{"formula": "Zn₄TeSe₃", "sg": "P-43m", "xc": "PBEsol+D3(BJ)", "electron effective mass [m₀]": 0.08}
{"formula": "Al₃PAs₂", "sg": "Imm2", "xc": "LAK", "remark": "doubtful", "electron effective mass [m₀]": 0.34}
{"formula": "hafnium titanium tin sulfide (Hf₄TiSnS₁₂)", "sg": "P-1", "xc": "r2SCAN+D3(BJ)", "electron effective mass [m₀]": 0.70}
{"formula": "Sn₂GeSi₃N₈", "sg": "Pm", "xc": "GGA-PBE", "electron effective mass [m₀]": 0.32}
{"formula": "Al₄InAs₃Sb₂", "sg": "Cm", "xc": "GGA-PBEsol", "electron effective mass [m₀]": 0.08}
{"formula": "PbBr₂ (lead dibromide)", "sg": "P6₃mc", "case": "2D sheet, 3-layer", "xc": "r2SCAN+rVV10", "electron effective mass [m₀]": 0.33}
{"formula": "MgZnGeSiN₄", "sg": "P1", "xc": "r²SCAN", "electron effective mass [m₀]": 0.29}
{"formula": "K₆Cl₅Br", "sg": "P2/m", "xc": "PBE+D3", "electron effective mass [m₀]": 0.44}
{"formula": "Sn2SiGeO8", "sg": "Immm", "xc": "LDA", "electron effective mass [m₀]": 0.25}
{"formula": "scandium tantalum niobium oxide (Sc₂TaNbO₈)", "sg": "C222", "xc": "MS2", "remark": "doubtful", "electron effective mass [m₀]": 0.50}
{"formula": "rubidium yttrium cadmium arsenide (RbYCdAs₂)", "sg": "Cmc2₁", "xc": "GGA-PBEsol", "remark": "doubtful", "electron effective mass [m₀]": 0.33}
{"formula": "WMoS2Se2", "sg": "Cm", "case": "sheet, 5 layers", "xc": "PBE+D3(BJ)", "remark": "doubtful", "electron effective mass [m₀]": 0.73}
{"formula": "3R-molybdenum(IV) sulfide", "case": "2D sheet, 3-layer", "xc": "PBE+D3(BJ)", "remark": "doubtful", "electron effective mass [m₀]": 0.76}
{"formula": "Zr₂N₂ClBr", "sg": "R3m", "xc": "r²SCAN", "electron effective mass [m₀]": 0.81}
{"formula": "TiSi₃O₈", "sg": "Immm", "xc": "GGA-PBEsol", "electron effective mass [m₀]": 1.46}
{"formula": "YAl2Sc4N7", "sg": "C2/m", "xc": "GGA-PBEsol", "electron effective mass [m₀]": 0.28}
{"formula": "In2Ga2AlAs5", "sg": "R3m", "xc": "r²SCAN", "remark": "doubtful: the gap is so narrow that the bands may be inverted", "electron effective mass [m₀]": 0.03}
{"formula": "Hf3ZrSe8", "case": "sheet", "xc": "r²SCAN", "remark": "doubtful", "electron effective mass [m₀]": 0.40}
{"formula": "potassium lanthanum titanium oxide (KLaTi₂O₆)", "sg": "I-42m", "xc": "MS2", "electron effective mass [m₀]": 1.15}
{"formula": "InGaS3", "sg": "R32", "xc": "GGA-PBEsol", "electron effective mass [m₀]": 0.07}
{"formula": "scandium aluminum bromide (ScAlBr₆)", "sg": "R-3", "xc": "PW91", "electron effective mass [m₀]": 1.36}
{"formula": "scandium gallium aluminum nitride (ScGa₂AlN₄)", "sg": "Cm", "xc": "GGA-PBE", "electron effective mass [m₀]": 0.36}
{"formula": "lanthanum aluminum gallium oxide (La₂AlGaO₆)", "sg": "C2/m", "xc": "GGA-PBEsol", "electron effective mass [m₀]": 0.69}
{"formula": "hexagonal gallium monosulfide", "case": "2D sheet, 3-layer", "xc": "LDA", "electron effective mass [m₀]": 0.48}
{"formula": "cesium manganese cobalt sulfide (Cs₄MnCoS₄)", "sg": "I222", "xc": "GGA-PBE", "remark": "doubtful", "electron effective mass [m₀]": 4.83}
{"formula": "calcium zinc oxide (Ca₃ZnO₄)", "sg": "P-43m", "xc": "GGA-PBE", "electron effective mass [m₀]": 0.38}
{"formula": "gallium aluminum arsenide (Ga₄AlAs₅)", "sg": "Imm2", "xc": "optB88-vdW", "remark": "doubtful: the gap is so narrow that the bands may be inverted", "electron effective mass [m₀]": 0.02}
{"formula": "ScAlN2", "sg": "P-4m2", "xc": "LDA", "electron effective mass [m₀]": 0.62}
{"formula": "AgCu3O2", "sg": "Cmce", "xc": "LDA", "electron effective mass [m₀]": 0.80}
{"formula": "AuCuHgI4", "sg": "P222", "xc": "GGA-PBE", "electron effective mass [m₀]": 0.14}
{"formula": "Ag2ZnSiSO3", "sg": "Pc", "xc": "GGA-PBEsol", "electron effective mass [m₀]": 0.23}
{"formula": "GeSe₂ (germanium(IV) selenide)", "sg": "Fdd2", "xc": "LAK", "electron effective mass [m₀]": 1.23}